Calculated properties

Formula & Functional & Remark & Activation barrier from the adsorbed reactant [eV] \\
\hline
*CH3C(C)CHC(CH3)CH2O → *CH3C(C)CHC(CH3)CHO + *H over Ru(0001) & optB88-vdW//rev-vdW-DF2 & the same calculation in rev-vdW-DF2 missed its lab check & 0.72 \\